Q: What does r2SCAN give for Ba2PdGe3 in Fmmm?
A: The ΔHf is -0.7 eV per atom.

Task: estimate the r2SCAN result for V₁₀BeSi₂C₃ in Cmmm, No. 65 (spin-unpolarized).
Answer: ΔHf -0.5 eV per atom

Q: What does r2SCAN+rVV10 give for Mg2HgF6 in P-31m?
A: The ΔHf is -3.1 eV per atom.

Q: What does r2SCAN+D4 give for MoTeSe in P-3m1, No. 164?
A: The ΔHf is -0.5 eV per atom.

Task: estimate the r2SCAN result for UMg3Ir4 in P4/mmm.
Answer: ΔHf -0.5 eV per atom

Q: What does r2SCAN give for InGa7N8 in Cm?
A: The ΔHf is -0.5 eV per atom.

Task: estimate the r2SCAN result for La₁₂Ni₂₃Rh₃₆Be in P-6m2, No. 187.
Answer: ΔHf -0.4 eV per atom

Task: estimate the r2SCAN result for Y31WAg32 in Im-3m.
Answer: ΔHf -0.3 eV per atom